a-ZrO₂/a-Al₂O₃ interface with a nearby oxygen vacancy, distance to interface 1 = 0.0 Å, in a-Al₂O₃, nearest neighbors 2 × Al, 1 × Zr
functional: HSE06
remark: one site in one model; the glass itself may hold the carrier; not converged with the cell's size; an unsure charge correction; this method missed its lab check
E(+1/0) − EV, with EV of amorphous ZrO₂: 4.90 eV
energy from the +1/0 transition level up to the amorphous ZrO₂ CBM: 0.17 eV
E(+1/0) − EV, with EV of amorphous Al₂O₃: 4.95 eV
energy from the +1/0 transition level up to the amorphous Al₂O₃ CBM: 0.49 eV